First-principles data

orthorhombic AlGa2ScN4 in Amm2, -0.75% uniaxial strain along [100]
functional: HSE06
calculated lowest direct band-gap energy E_dir: 3.868 eV

MgCdSe2 in P-4m2, -0.75% biaxial strain in the (100) plane
functional: HSE06
calculated lowest direct band-gap energy E_dir: 2.358 eV

tetragonal Hf2CaSrN4 in P4mm, +1.6% biaxial strain in the (001) plane
functional: HSE06
calculated lowest direct band-gap energy E_dir: 2.570 eV

tetragonal ordered GaP0.2As0.8 in I-4
functional: evGW0@PBEsol
calculated lowest direct band-gap energy E_dir: 1.640 eV
lab value: GaP0.2As0.8 (alloy, F-43m): band gap 1.65 eV (300 K, direct, electroreflectance)

CaZn4Se5 in I-4m2
functional: HISS
calculated lowest direct band-gap energy E_dir: 2.829 eV

rhombohedral In4Ba3O9 in R3
functional: HSE06
calculated lowest direct band-gap energy E_dir: 3.124 eV

tetragonal ordered Na0.5Li1.5S in P-4m2
functional: HSE06
calculated lowest direct band-gap energy E_dir: 4.476 eV

rhombohedral Hg4CdS4Se in R3m
functional: HSE06
calculated lowest direct band-gap energy E_dir: 0.542 eV